Simulation summary

r2SCAN+rVV10 gives P42/nmc tetragonal ZrO2, Ho on 12.5% of cation sites, compensating O vacancies on 3.12% of O sites (σ = 0, single SQS configuration, Zr28Ho4O62) an effective coordination number (ECN) of Ho of 7.8, a mean bond length around Ho of 2.333 Å, an effective coordination number (ECN) of Zr of 6.8, a mean bond length around Zr of 2.155 Å, an effective coordination number (ECN) of O of 3.5 and a mean bond length around O of 2.174 Å.